With r²SCAN+rVV10, we obtain for a free-standing (111) film of 2 cation layers cut from rhombohedral (R3) HfO2 (indexed on a 5.1 × 5.1 × 5.1 Å cell, bare, faces named by its polarization as cut) (remark: not checked against measurements; the film left that phase as it relaxed, and what it became depends on the search; the k-mesh can miss a band edge) an ionization energy I at the face with positive polarization charge of 7.25 eV, an ionization energy of the negative polar surface of 7.25 eV, an E_vac − E_CBM at the positive polar face of 2.21 eV, an electron affinity χ of the negatively poled surface of 2.21 eV and a calculated E_gap (counting any surface states) of 5.0 eV.
With r²SCAN+rVV10, we obtain for a free-standing Hf0.5Zr0.5O2 slab (parent phase: non-polar orthorhombic Pbcn, orientation: (010), cation layers: 2) (orientation given in the axes of a 4.9 × 5.7 × 5.2 Å cell, Hf planes alternating with Zr planes, both faces clean) (remark: not checked against measurements; it may have no barrier to the lower form; only metastable; the k-mesh can miss a band edge) an ionization energy of the surface with the higher vacuum level of 5.35 eV, an ionisation potential referenced to the lower of the two faces' vacuum levels of 5.07 eV, an EEA on the high-vacuum-level side of the film of 1.66 eV, an E_vac − E_CBM on the side where the vacuum level is lower of 1.38 eV and a calculated E_gap (counting any surface states) of 3.7 eV.
With r²SCAN+rVV10, we obtain for a vacuum-separated ZrO2 (100) slab containing 5 cation planes and constructed from the non-centrosymmetric orthorhombic structure (space group Pca2_1) (bare slab, polar direction along c) (remark: not checked against measurements; it may have no barrier to the lower form; only metastable; the k-mesh can miss a band edge) an E_vac − E_VBM averaged over both surfaces of 7.58 eV, an electron affinity averaged over both surfaces of 3.58 eV and a calculated E_gap (counting any surface states) of 4.0 eV.